DFT results

Q: What does DFT-r2SCAN give for the (11-20) surface of ScZn2Te3H (space group P-6m2) (5.8 Å film)?
A: The theoretical minimum vertical band gap is 1.041 eV.

Task: estimate the DFT-HSE06 result for BiSbTe$_{3}$ (space group R3m).
Answer: theoretical minimum vertical band gap 0.326 eV

Q: What does DFT-PBE give for a (010)-oriented surface of Ga$_{3}$AlAs$_{4}$ (space group Cm) (6.1 Å film)?
A: The theoretical minimum vertical band gap is 0.615 eV.
In the lab, Ga0.75Al0.25As (alloy, F-43m) shows a band gap of 1.81 eV (film, 300 K, direct, reflectivity).

Q: What does GLLB-SC give for an ultrathin sheet of Bi$_{2}$SeTe$_{2}$ (space group R3m) (1 layer)?
A: The theoretical minimum vertical band gap is 2.240 eV.
In the lab, Bi2SeTe2 (R-3m) shows a band gap of 0.3 eV (n-type).

Q: What does DFT-PBE give for ScGaN$_{2}$ (space group R$\bar{3}$m)?
A: The theoretical minimum vertical band gap is 2.895 eV.

Q: What does DFT-PBE give for a (11$\bar{2}$0)-oriented surface of In$_{2}$AlAsSb$_{2}$ (space group P3m1) (6.7 Å film)?
A: The theoretical minimum vertical band gap is 0.586 eV.

Task: estimate the DFT (LDA) result for a (100)-oriented surface of GeSi$_{5}$ (space group Imm2) (5.8 Å film, hydrogen-capped).
Answer: theoretical minimum vertical band gap 1.357 eV

Q: What does r2SCAN+rVV10 give for a (11$\bar{2}$0)-oriented surface of SnGe$_{3}$ (space group R3m) (8.3 Å film, hydrogen-capped)?
A: The theoretical minimum vertical band gap is 1.255 eV.

Task: estimate the HSE06@PBE result for a (001)-oriented surface of ZnS (space group P4$_{2}$/mnm) (3.8 Å film).
Answer: theoretical minimum vertical band gap 4.456 eV
Experiment gives bulk ZnS (β, F-43m) a band gap of 3.54 eV (300 K).

Task: estimate the BLYP result for the (100) surface of SnSi3 (space group Pmn21) (8.1 Å film, hydrogen-capped).
Answer: theoretical minimum vertical band gap 1.315 eV

Q: What does HSE06@PBE give for a (10$\bar{1}$0)-oriented surface of wurtzite SiC (8.0 Å film, hydrogen-capped)?
A: The theoretical minimum vertical band gap is 4.183 eV.
Measurements on bulk SiC (cubic, F-43m) find a smallest direct gap of 6.0 eV (300 K).

Q: What does HSEsol give for FeSi-type OsSi?
A: The theoretical minimum vertical band gap is 1.186 eV.
In the lab, it shows a band gap of 0.34 eV (direct).

Task: estimate the DFT-r2SCAN result for ScZnAlO$_{4}$ (space group R3m).
Answer: theoretical minimum vertical band gap 3.829 eV

Task: estimate the PW91 result for a (001)-oriented surface of GeSiO$_{4}$ (space group P2$_{1}$) (14.1 Å film).
Answer: theoretical minimum vertical band gap 2.702 eV

Task: estimate the HSE06@PBE result for an ultrathin sheet of Al$_{2}$TeSe (space group R3m) (1 layer).
Answer: theoretical minimum vertical band gap 2.679 eV

Task: estimate the LAK result for WMo$_{2}$S$_{3}$Se$_{3}$ (space group Cm).
Answer: theoretical minimum vertical band gap 1.565 eV